Simulation summary

## ordered Ge0.5Sn0.5F2 (space group P4/nmm, no. 129)
LDA results
m_e*: 1.22 m_e